Computed values

Crystal & Symmetry & Case & Functional & Remark & Result \\
\hline
WMoSe4 & P-6m2 & +0.75% biaxial strain in the (0001) plane & PBE+D3(BJ) & without LO-TO splitting & highest zone-center phonon 347 cm-1 \\
tetrataenite (NiFe) & - & -3% biaxial strain in the (001) plane & EAM (force field) & - & lowest optical phonon at the zone centre (negative if imaginary) 347.4 cm⁻¹ \\
ordered Mg0.5Zn0.5O & R-3m & -1.5% biaxial strain in the (0001) plane & rigid-ion Morse (force field) & - & energy relative to the unstrained cell 4.940 meV/atom; mean in-plane stress, positive in tension -5.872 GPa \\
Sr2TiCoO6 & P4/mmm & +4.5% uniaxial strain along [001] & CHGNet 0.3.0 (machine-learned potential) & - & energy relative to the unstrained cell 8.604 meV/atom; uniaxial stress, positive in tension 5.383 GPa \\